First-principles data

compound, space group, method, result
strontium ruthenium rhodium silicide (SrRuRhSi2), I-4m2, r2SCAN meta-GGA, "ρ 6.370 g/cm3; avg. NN distance rNN 2.556 Å; unit cell dimension a 4.179 Å; c-axis length 10.38 Å; ⟨dNN⟩ (Rh site, 4-fold coordination) 2.369 Å"
potassium sodium sulfide (KNaS), Pnma, r2SCAN meta-GGA, "ρ 1.518 g/cm3; avg. NN distance rNN 2.779 Å; unit cell dimension a 10.18 Å; cell length b 6.026 Å; c-axis length 6.719 Å; ⟨dNN⟩ (Na site, 2-fold coordination) 2.615 Å"
tungsten titanium zirconium sulfide (WTiZr2S8), C2/m, r2SCAN meta-GGA, ρ 4.367 g/cm3; avg. NN distance rNN 2.454 Å; unit cell dimension a 12.04 Å; cell length b 7.383 Å; c-axis length 6.876 Å; β (conventional cell) 123.4 degrees
AlGa3AsSb3, Pmm2, HSE06 hybrid DFT, "ρ 5.129 g/cm3; avg. NN distance rNN 2.566 Å; unit cell dimension a 4.265 Å; cell length b 8.539 Å; c-axis length 6.013 Å; ⟨dNN⟩ (Ga site, 4-fold coordination) 2.620 Å"